interstitial H near the interface of amorphous Al2O3 on SnO(001), amorphous Al2O3 layer, 4.9 Å away from interface 2, bonded to 1 oxygen when the charge is +1 and to 2 aluminum when it is -1; HSE06+D3(BJ) (remark: one site in one model; one charge is only metastable; its depth differs with its charge; this method missed its lab check); +1/-1 trap level above the SnO valence band edge: 0.34 eV; EC − Et (+1/-1, SnO): -0.09 eV; ε(+1/-1) − E_VBM, a-Al2O3: 3.70 eV; thermodynamic transition level (+1/-1), energy below the conduction band minimum of amorphous Al2O3: 1.74 eV; 0/-1 trap level above the SnO valence band edge: -1.04 eV; EC − Et (0/-1, SnO): 1.28 eV